r2SCAN+SOC gives the YTi2Al4(100) surface (#139) (d_slab = 10.3 Å) an average DOS within approximately ±0.2 eV of the Fermi level of 0.989 states/eV per atom.

r2SCAN+rVV10 gives Hf4NbN4 (#87) an average DOS within approximately ±0.2 eV of the Fermi level of 0.297 states/eV per atom.

PBEsol+SOC gives the (110) surface plane of tetrataenite (FeNi) (d_slab = 7.0 Å) an average DOS within approximately ±0.2 eV of the Fermi level of 1.032 states/eV per atom, a largest single-site spin moment (m_max) of 2.889 Bohr magnetons and a largest magnitude of the atomic orbital moment μL of 0.073 Bohr magnetons.

r2SCAN+SOC predicts that Cu7GaSi2 (#139) has an average DOS within approximately ±0.2 eV of the Fermi level of 0.276 states/eV per atom.

r2SCAN+SOC gives the In3Se4(110) surface (#12) (d_slab = 7.6 Å) an average DOS within approximately ±0.2 eV of the Fermi level of 0.301 states/eV per atom.

GGA-PBEsol predicts that Mg5HfAg4 (P4/mmm) has an average DOS within approximately ±0.2 eV of the Fermi level of 0.464 states/eV per atom.

vdW-DF3-opt1 gives the VNiGa(110) surface (#107) (d_slab = 3.8 Å) an average DOS within approximately ±0.2 eV of the Fermi level of 1.177 states/eV per atom.

HISS+SOC predicts that the AuZn(001) surface (#198) (d_slab = 5.0 Å) (remark: doubtful) has an average DOS within approximately ±0.2 eV of the Fermi level of 0.329 states/eV per atom.

r2SCAN+SOC gives Sc5Sb4S (I4/mmm) an average DOS within approximately ±0.2 eV of the Fermi level of 0.264 states/eV per atom.

optB88-vdW gives a (110)-oriented slab of MgAgBi (thickness ≈ 12 Å) an average DOS within approximately ±0.2 eV of the Fermi level of 0.218 states/eV per atom.

LDA gives a sheet of SbSe2 (P-3m1) (1 layer) an average DOS within approximately ±0.2 eV of the Fermi level of 0.662 states/eV per atom.

r2SCAN+SOC gives the BaCu2Si(100) surface (#59) (d_slab = 12.5 Å) (remark: doubtful) an average DOS within approximately ±0.2 eV of the Fermi level of 0.303 states/eV per atom.

HSE06 predicts that the Ni2GaGe2(100) surface (#59) (d_slab = 6.0 Å) has an average DOS within approximately ±0.2 eV of the Fermi level of 0.323 states/eV per atom.

HSE06 predicts that the Y5Ag(101) surface (#123) (d_slab = 13.6 Å) has an average DOS within approximately ±0.2 eV of the Fermi level of 1.206 states/eV per atom.

HSEsol gives Y3Ru2Zn (#123) an average DOS within approximately ±0.2 eV of the Fermi level of 0.530 states/eV per atom.

GGA-PBEsol gives the Sc5Ag4Zn(101) surface (#123) (d_slab = 13.2 Å) an average DOS within approximately ±0.2 eV of the Fermi level of 1.075 states/eV per atom.

r²SCAN predicts that the NbSe4(100) surface (#124) (d_slab = 5.9 Å) (remark: doubtful) has an average DOS within approximately ±0.2 eV of the Fermi level of 0.304 states/eV per atom.

HSE06 gives the HfZr2N(11-20) surface (#166) (d_slab = 9.6 Å) an average DOS within approximately ±0.2 eV of the Fermi level of 0.697 states/eV per atom.

vdW-DF-C09 predicts that the (110) surface of Ag3Al7 (C2/m) (11.5 Å film) has an average DOS within approximately ±0.2 eV of the Fermi level of 0.369 states/eV per atom.

r2SCAN+SOC gives the (11-20) surface of HfZrCN (P3m1) (8.0 Å film) an average DOS within approximately ±0.2 eV of the Fermi level of 0.335 states/eV per atom.

N12 gives a (110)-oriented slab of Ag3Cu (thickness ≈ 8 Å, indexed as {100} in the underlying cubic cell, Zn substituted for the outermost Ag) (remark: doubtful) an average DOS within approximately ±0.2 eV of the Fermi level of 0.258 states/eV per atom.

LDA gives the (100) surface of SrAu5Ga (I-4m2) (7.1 Å film) an average DOS within approximately ±0.2 eV of the Fermi level of 0.306 states/eV per atom.

HSE06 gives a (10-10)-oriented slab of Sc2InN (~14 Å thick, indexed on the ordered crystal's axes) an average DOS within approximately ±0.2 eV of the Fermi level of 0.472 states/eV per atom.

r2SCAN+SOC gives the Zr2RuGa3(10-10) surface (#194) (d_slab = 13.5 Å) an average DOS within approximately ±0.2 eV of the Fermi level of 0.740 states/eV per atom.

BLYP predicts that TaAu2Cu (#123) has an average DOS within approximately ±0.2 eV of the Fermi level of 0.540 states/eV per atom and a ⟨vF⟩ of 6.279 10⁵ m/s.

LDA gives the cubic Pt3Al(311) surface (d_slab = 7.0 Å) an average DOS within approximately ±0.2 eV of the Fermi level of 0.719 states/eV per atom.

LDA predicts that the FeAs4(001) surface (#12) (d_slab = 9.3 Å) has an average DOS within approximately ±0.2 eV of the Fermi level of 0.585 states/eV per atom.

r²SCAN gives Ti3VC2P2 (#156) an average DOS within approximately ±0.2 eV of the Fermi level of 0.458 states/eV per atom.

GGA-PBEsol predicts that the Sc3Co2Pd(110) surface (#123) (d_slab = 6.7 Å) (remark: doubtful) has an average DOS within approximately ±0.2 eV of the Fermi level of 0.779 states/eV per atom.

r²SCAN predicts that the CaPtPdGa2(100) surface (#129) (d_slab = 8.2 Å) has an average DOS within approximately ±0.2 eV of the Fermi level of 0.418 states/eV per atom.

HSE06 gives the Y4InSnC2(11-20) surface (#187) (d_slab = 8.9 Å) (remark: doubtful) an average DOS within approximately ±0.2 eV of the Fermi level of 0.349 states/eV per atom.

HSE12s predicts that the MgSc2Ni(110) surface (#123) (d_slab = 6.8 Å) has an average DOS within approximately ±0.2 eV of the Fermi level of 0.760 states/eV per atom.